Simulation summary

[DFT (r2SCAN)] W [Im3̄m], freestanding 1.79-nm-thick (110)-oriented thin film, 8-layer slab at 300 K, current in the [11̄1̄] direction, from site projections within atomic spheres: ballistic conductance projected onto layer 1 from the top, normalized to the total = 20.4 %, ballistic conductance projected onto layer 2 from the top, normalized to the total = 9.8 %, ballistic conductance projected onto layer 3 from the top, normalized to the total = 10.1 %, ballistic conductance projected onto layer 4 from the top, normalized to the total = 9.7 %
[RPBE//rev-vdW-DF2] TiCp(NH)Cl2 adsorbed on N/Ti-terminated TiN(100) (remark: the same calculation in rev-vdW-DF2 missed its lab check; some starts fell apart, so it may be short-lived): formation energy E_f with respect to solid titanium and gaseous CH₄, HCl, NH₃ and H₂ = 2.19 eV
[transition-state theory on HSE06-D3(BJ)//r²SCAN+rVV10] a-SiO₂ (4.1 OH/nm²), etch step (*O)3SiF + CHF3(g) → (*O)2SiF2 + *OCHF2 (CHF3 breaking the Si-O back bond), at the Si atom initially bonded to one F (1.58 Å) and three O (1.60, 1.61, 1.63 Å), 1.63 Å bond cleaved, 1.45 nm² surface cell (remark: r2SCAN+rVV10 missed its lab check on barriers; one patch of a glass that a learned potential made; one site of one small amorphous model; the reference surface relaxed to a lower form; the saddle may be that of another motion; the surface is metastable, as it has a lower form): log₁₀[r(1 Torr, 25 °C)/s⁻¹] for reaction from the gas phase (r per free site) = -36.1, log₁₀[r(1 Torr, 250 °C)/s⁻¹] for reaction from the gas phase (r per free site) = -20.0, log₁₀[r(1 Torr, 600 °C)/s⁻¹] for reaction from the gas phase (r per free site) = -11.1, log10 k (k in s⁻¹, reaction from the adsorbed state, 25 °C) = -29.2, log10 k (k in s⁻¹, reaction from the adsorbed state, 250 °C) = -11.6, log10 k (k in s⁻¹, reaction from the adsorbed state, 600 °C) = -2.1
[rev-vdW-DF2//r²SCAN+rVV10] amorphous Si₃N₄ with surface densities of 4.3 NH₂ and 4.3 NH per nm², reaction [C4H8O]* + Ru(PhEt)(Et-chd) → [C4H8O]Ru(PhEt)* + Et-chd (Ru(PhEt)(Et-chd) = (1-ethyl-1,4-cyclohexadiene)(ethylbenzene)ruthenium) at a full inhibitor layer of butanal (bound by butanal → C4H8O*; 0.9 per nm²), supercell area of 1.16 nm² (remark: not checked against measurements; a spectator ligand has slipped on or left its metal; its edge-sharing tetrahedra may be unusually reactive; one patch of a glass that a learned potential made; the slab has a lower form): reaction energy from the separated reactants to the adsorbed products = 1.51 eV, reaction energy from the separated reactants to the separated products = 2.30 eV
[ωB97M-V//ωB97X-D3(BJ)] electron-induced heterolytic cleavage GaClI → GaCl⁺ + I⁻ in the gas phase (remark: not checked against measurements): Eth (thermochemical, 0 K) = 7.75 eV
[TASK on r²SCAN geometries] R3m-structured InGaZnO₄ with 7.7×10²⁰ Zr atoms per cubic centimeter in place of 6.25% of its Ga atoms, Ga and Zn on separate crystal planes, periodically arranged neutral dopants, cell fixed to the undoped r2SCAN one, spin-orbit interaction omitted (remark: the same calculation in HSE06 missed its lab check): shift of the absorption onset to higher energy on filling the rigid bands of the undoped host with as many electrons = 0.922 eV, optical mass for the same number of electrons added to the frozen bands of the undoped host = 0.402 m_e, unscreened Drude plasma frequency of the pure host with equivalent rigid-band electron doping = 1.62 eV
[hybrid DFT (HSE06)] hexagonal GaN, Sb_Ga center, charge +1, spin 1/2, about C3v symmetry, nucleus: Ga with 4 N at 1.93 to 1.96 Å, 1.96 Å from the atom with the most spin, mean of 3 alike: e²qQ/h for ⁶⁹Ga = 11.1 MHz, EFG asymmetry (Vxx − Vyy)/Vzz = 0.60, net spin within the atom's Voronoi cell = 0.002 electrons, local s-channel spin population (PAW-sphere projection) = -0.001 electrons, atomic d spin population ρd (PAW sphere) = 0.001 electrons
[rev-vdW-DF2//r²SCAN+rVV10] CuCl₂(001) surface, reaction Cu(CO)* + 2 Cl* → Cu vacancy + CuCl2(CO)(g) at a top Cu atom (originally bonded to 4 Cl), cell area 1.67 nm² (remark: not checked against measurements; a lower magnetic state may exist; an electron also moves, which the equation doesn't show; its electronic state is in doubt): desorption energy of the etching product = 2.18 eV